mBEEF predicts that a (001) thin film of Sc3Se (scandium selenide) (about 8 Å thick, with Al for the outermost Sc) has an E_vac − E_F of 4.2 eV.
HSE06 gives Ba substituting for Sr in Sr2ScBiO6 (space group P21/c) (1 in 8) a computed largest energy gap near the Fermi level of 3.824 eV and a computed HOMO-LUMO gap of 3.824 eV.